Computed values

a-In–Ga–Zn–O with cation ratio In:Ga:Zn = 1:2:1, O atom (bonded to 1 In and 2 Ga; 2.84 Å from the defect) at an O vacancy holding one H (charge +1; as H on metal; the missing O was bonded to 2 Ga and 1 Zn; nearest metals Ga at 1.7 Å, Zn at 2.2 Å, Ga at 2.9 Å, Ga at 3.0 Å and Zn at 3.3 Å) by HSE06 on r2SCAN geometries (remark: such values missed their lab check; a learned potential made the glass; includes a lasting rearrangement of the glass) -> ¹⁷O quadrupolar coupling constant C_Q 6.23 MHz
GaN(10-10), with one OH on each top Ga and one H on each top N, recoil ejection of NH from the surface, kick along the outward normal to the group NH as a whole, which has 3 N-Ga bonds to the surface and whose N lies 2.22 Å below the highest atom, 0.99 nm² cell at 0 K by r2SCAN molecular dynamics (remark: not checked against measurements) -> estimated outward kinetic energy of the ejected NH after a recoil of 8.318 eV 0.34 eV, estimated outward kinetic energy of the ejected NH after a recoil of 8.76 eV 0.96 eV, estimated outward kinetic energy of the ejected NH after a recoil of 9.495 eV 1.97 eV
alpha-quartz SiO2(0001) carrying 9.7 geminal silanols per square nanometre, band of the bend of OH bonded to Si (the lower in wavenumber of 2 such; 3 modes per cell), slab model with a cell area of 1.4 nm² by rev-vdW-DF2 (remark: such values missed their lab check in r2SCAN+rVV10) -> mean harmonic wavenumber weighted by IR intensity 997 cm-1
V_N–2H complex near the interface of Si3N4 on the polar Al0.25Ga0.75N faces, 1.2 Å on the a-Si3N4 side of interface 1, Al0.25Ga0.75N(0001) metal face by HISS (remark: one site in one model; a metastable level in HSE06; the same calculation in HSE06 missed its lab check) -> energy of the +2/+1 transition level relative to the valence-band edge of Al0.25Ga0.75N 1.21 eV, energy of the +1/0 transition level relative to the valence-band edge of Al0.25Ga0.75N 4.52 eV, energy of the 0/-1 transition level relative to the valence-band edge of Al0.25Ga0.75N 3.59 eV
product complex of the gas-phase ligand exchange Hf(N(CH3)2)3Cp + Si2H6 → HfH(N(CH3)2)2Cp + CH3N(CH3)SiH2SiH3, spin singlet by PBE0-D3(BJ)//ωB97X-D3(BJ) (remark: not checked against measurements) -> enthalpy relative to the separated reactants at 298 K 3.6 kJ/mol
a-In–Ga–Zn–O with cation ratio In:Ga:Zn = 1:1:4, O atom (bonded to 2 In and 2 Zn; 3.08 Å from the defect) at an O vacancy holding two H (charge +2; as one H on metal and a hydroxyl; the missing O was bonded to 1 In, 1 Ga and 2 Zn; nearest metals Ga at 1.9 Å, Zn at 2.0 Å, In at 2.6 Å, Ga at 3.3 Å and Zn at 3.5 Å) by DFT (r2SCAN) (remark: not checked against measurements; a learned potential made the glass; the structure isn't a minimum in HSE06; without the cell's charged background, about 0.2 eV higher per unit of positive charge; with the core hole its sign may differ) -> O 1s BE shift (initial state only) vs. mean O BE of the defect-free film -0.02 eV, O 1s binding energy shift in the initial-state approximation, relative to the same atom without the defect -0.01 eV
α-germanium(II) selenide, Pd_{i} center, at the chemical-potential limit giving the lowest formation energy, Δμ(Pd) = -0.91 eV (elemental reference) by r2SCAN+rVV10 with HSE06 band edges (remark: a lower state may be missing; not checked against measurements) -> defect formation energy of the +3 charge state for EF at the valence band edge 1.11 eV, defect formation energy of the +2 charge state for EF at the valence band edge 0.81 eV, defect formation energy of the +1 charge state for EF at the valence band edge 1.01 eV, defect formation energy of the 0 charge state for EF at the valence band edge 1.35 eV, formation energy (EF = Eg/2) 1.35 eV
the aqueous cleavage of the Ge-H bond of GeH2(GeH3)-H (a cluster model of germanium) by water (helped by NH3), 3 further explicit waters, etchant at 1 mol/L, direct path with no adduct by ωB97M-V/SMD//B3LYP-D4 (remark: this method missed its lab check) -> Eel(reactant complex) − Eel(separated reactants) -23.9 kJ/mol, electronic energy of the transition state relative to the separated reactants (Ge-O forms, Ge-H breaks and H transfer) 109.8 kJ/mol, electronic energy of the post-reaction complex with respect to the separated reactants -0.1 kJ/mol
Mo2C (Pbcn), Bi migration by the vacancy mechanism, on Mo's site, paired with a vacancy of Mo, axes a < c < b by RPBE on r2SCAN geometries (remark: not checked against measurements; the host rearranges differently round the pair and the lone vacancy) -> solute–vacancy binding enthalpy at 0 K (positive when the pair is bound) 2.63 eV
gold (Fm-3m, cubic), Te solute atom at an Au lattice site, coherent TB on (111),, relative to the bulk site by PBEsol on rescaled r2SCAN geometries (VASP) (remark: not checked against measurements) -> site energy ΔE in a hexagonal (ABA) stacking environment, 0.0 Å from the central plane of the planar defect -0.078 eV, relative energy of the site with local cubic stacking at a distance of 2.4 Å from the middle of the fault -0.072 eV
clean GaAs(110) surface, etch step *Ga + *AsH2 + HF(g) → *Ga-F + AsH3(g) (HF turning AsH2 into AsH3; once the site has reacted with 2 HF), lateral cell size: 1.35 nm² by HSE06-D3(BJ)//r2SCAN+rVV10 (remark: not checked against measurements) -> Ea (from the adsorbed state) 0.12 eV, relative TS energy (separated reactants = 0) -0.26 eV, reverse barrier from the adsorbed products 0.42 eV
hydroxylated monoclinic HfO2(-111), with 2.3 terminal OH and 2.3 bridging OH per nm², Cl atom (in Cl2OV; bonded to V) of the adsorbed product of the step O-H* + VOCl3 → O-VOCl2* + HCl, coverage 0.76 per nm² by HSE06 ΔSCF on r2SCAN+rVV10 geometries (remark: not checked against measurements; the product may have lower forms) -> Cl 2p3/2 binding energy minus that of Cl bonded to V in gaseous VOCl3 -2.70 eV
Al7BN8 (Cm, monoclinic), As_{N} center, chemically ordered alloy, host site 2a with 1 B/3 Al coordination, d_avg = 1.83 Å by DD-RSH-CAM -> ε(2+/0) − Ev 2.03 eV, Ec − ε(2+/0) 3.87 eV
rock-salt lead monosulfide, Cl_{i} center by r2SCAN+rVV10 -> dNN(Cl–Pb) at q = -1 2.76 angstrom
the reaction Al(Me-amd)(CH3)2* → Al(CH3)2* + Me-amd* on Al-terminated Ni2Al3(10-11), Me-amd: N,N'-dimethylacetamidinate by r2SCAN+rVV10//rev-vdW-DF2 (remark: this method puts whole depositions too far uphill) -> surface reaction energy ΔE, each adsorbate in its own cell -0.14 eV
2×1-reconstructed (100) face of germanium with each row consisting of identically oriented SH–Ge–Ge–H dimers, band of the Mo-Cl stretch of Cl bonded to Mo (mixed with the skeletal bend at Mo bonded to Cl, two O and S; one mode per cell) at the reacting site after the step S-H* + MoO2Cl2 → S-MoO2Cl* + HCl, slab model with a cell area of 1.3 nm² by rev-vdW-DF2 (remark: the product may have lower forms) -> harmonic frequency 403 cm-1
aqueous [V(H3SiO4)(H2O)5]²⁺ ion, octahedral, triplet, ligand bound by 1 O, protonated at O ×3; ligand, in any protonation state: silicate by B3LYP-D4/C-PCM with no outer waters -> largest harmonic vibrational wave number ν̃ 3816 cm-1
SiO2 on Si(001) (model 4), Si atom (bonded to 4 O at 1.53 to 1.69 Å; 1.5 Å from the defect's centre; 8.0 Å into the amorphous SiO2 from the other interface) at an O dangling bond (backed by one Si) (charge -1; 7.5 Å into the amorphous SiO2 from the interface) in a stack by hybrid DFT (HSE06) (remark: one small model of the interface) -> IAO atomic charge of silicon in the electronic ground state 1.71 e
nickel monoaluminide (Pm-3m, cubic), randomly distributed Ru_Ni substitutional defects, defect-to-lattice-site ratio 2.8:100, corresponding to 6% of the nickel positions by DFT (PBEsol) -> Fermi-level DOS per atom 0.43 states/(eV atom)
niobium monoarsenide (I4_1md, tetragonal), cleavage fracture on (001) planes, NbAs structure, interlayer spacing of 1.97 Å at the cleavage plane before separation, one face Nb-terminated and the other As-terminated by DFT (r2SCAN) (remark: r2SCAN probably overstates the clean faces' magnetism) -> maximum local magnetic moment at a rigid opening of 1.05 Å 0.37 Bohr magnetons, maximum local magnetic moment at a rigid opening of 1.4 Å 0.66 Bohr magnetons, maximum local magnetic moment at a rigid opening of 1.9 Å 0.88 Bohr magnetons, maximum local magnetic moment at a rigid opening of 2.6 Å 1.00 Bohr magnetons, maximum local magnetic moment at a rigid opening of 3.6 Å 1.03 Bohr magnetons, largest local moment μ_max in the unrelaxed, widely separated halves 1.02 Bohr magnetons
anatase titanium(IV) oxide (I4_1/amd, tetragonal), Cr_{Ti} center, μ_tot(q = +2) = 2 μB, μ_tot(q = +1) = 1 μB by DD-r2SCAN (remark: the same atoms are lower as another defect; the spin is unsure; other motions may carry the capture; from an extrapolated curve; such barriers missed their lab check, and real ones can be far lower) -> Marcus barrier for conduction-band electron capture by the +2 charge state 0.62 eV
amorphous indium zinc oxide with an atomic In:Zn ratio of 1:1, In atom (bonded to 5 O; 3.93 Å from the defect) at interstitial H (charge -1; as H on metal; nearest metals Zn at 1.7 Å, In at 1.9 Å, Zn at 2.9 Å, Zn at 3.3 Å and Zn at 3.4 Å) by DFT (r2SCAN) (remark: not checked against measurements; a learned potential made the glass; usually not the lowest form at this charge; includes a lasting rearrangement of the glass; without the cell's charged background, about 0.2 eV higher per unit of positive charge; with the core hole its sign may differ) -> In 1s BE shift (initial state only) vs. mean In BE of the defect-free film 0.32 eV, In 1s binding energy shift in the initial-state approximation, relative to the same atom without the defect 0.19 eV
a-LaAlO3, reaction Al-O + NH3 → Al-NH2 + H-O of one molecule with one Al-O bond, pristine network, typical Al–O bond of 1.79 Å (attacked Al: 4 O, leaving O: 2 Al, 1 La at 93° and 126° to the bond) by r2SCAN+rVV10 (remark: a learned potential made the glass) -> QTAIM charge of the attacked Al center 2.47 e, QTAIM charge of the leaving O atom -1.63 e
Al(C2H5)F2 on the Al-terminated (110) surface of D0₂₃ ZrAl3 by r2SCAN+rVV10//rev-vdW-DF2 (remark: the same calculation in rev-vdW-DF2 missed its lab check) -> binding energy to the surface (negative if bound) -2.33 eV, ΔE_form (ref. Al(s), CH4(g), HF(g), H2(g)) -3.45 eV
reaction CuI* + Zn* → ZnI* + Cu* on Cu(111) by harmonic transition-state theory on optB88-vdW//rev-vdW-DF2 (remark: the same calculation in rev-vdW-DF2 missed its lab check on barriers; an adsorbate has partly split; no saddle, and the path may rise further) -> common logarithm of the rate constant of the back reaction in s⁻¹ per site, at 300 °C and unit coverages 12.2
InAlP2 (P-4m2), interstitial C by hybrid DFT (HSE06) (remark: a lower state may be missing; this method missed its lab check) -> ε(+/0) − Ev 1.16 eV, Ec − ε(+/0) 1.11 eV, ε(0/-) − Ev 1.40 eV, Ec − ε(0/-) 0.86 eV
Ti(HBr)NBr* → TiNBr* + HBr* on N/Ti-terminated TiN(100) by rev-vdW-DF2 (remark: this method missed its lab check; freeing the products takes more than this barrier; a reactant or product has no intact minimum) -> forward barrier Ea,fwd, referenced to the adsorbed reactant 0.29 eV
a shorted capacitor of polar (Pca21) Hf0.5Zr0.5O2 (001) between Mo(110) electrodes, 8 cation planes thick, ordered alloy, bcc Mo strained to fit the film, abrupt single-domain model, polarization counted from cubic fluorite, with Pt in place of the metal of the electrode's first plane at its top interface, polarized away from the top interface by r2SCAN+rVV10 (remark: not checked against measurements; an electrode reconstructed) -> electric field across the film thickness (negative when opposing the polarisation) -4.1 MV/cm
the reaction Ir(CH2CHCH2)3* → Ir(CH2CHCH2)2(CH2CCH2)* + H* on Ir(111) precovered with 5.6 NH per nm², 1.61 nm² cell by optB88-vdW//rev-vdW-DF2 (remark: the same calculation in rev-vdW-DF2 missed its lab check on clean surfaces' barriers; the layer has a lower arrangement that the search missed; the search may have missed a lower arrangement of the layer) -> forward barrier Ea,fwd, referenced to the adsorbed reactant 1.00 eV
normal Si-Si bond with an extra F atom near the interface of SiO2 on the (001) face of relaxed Si0.25Ge0.75, Si0.25Ge0.75 side of interface 2, d = 0.7 Å by hybrid DFT (HSE06) (remark: one site in one model; not checked against measurements) -> F binding energy (positive if bound) relative to interstitial F 8.6 Å into Si0.25Ge0.75, Fermi level at the Si0.25Ge0.75 VBM 1.40 eV
antiferrodistortive strontium titanium trioxide, Cu_{Ti} center, μ_tot(q = +1) = 0 μB, μ_tot(q = 0) = 1 μB by HISS (remark: depends on the cell's size; may include a distortion of the host itself) -> offset ΔQ of the potential energy curve minima for charge states +1 and 0 2.92 amu^½ Å, largest single-atom relaxation between charge states +1 and 0 0.18 angstrom
cubic scandium sesquioxide (Ia-3, cubic), Au_{Sc} center, at the 24d position, 6 × O at ⟨d⟩ = 2.12 Å by DD-RSH-CAM -> no-phonon line energy for hole trapping by the defect in charge state -1 3.75 eV, structural relaxation energy after a defect of charge -1 captures a hole 1.46 eV, mean phonon energy Eph for capture of a hole by the -1 charge state 64 meV, lower bound on the Huang–Rhys factor S for hole capture in charge state -1 22.7, classical barrier height Eb for nonradiative h⁺ capture at q = -1 0.89 eV, peak emission energy Eem for hole capture at charge -1 (if radiative) 2.29 eV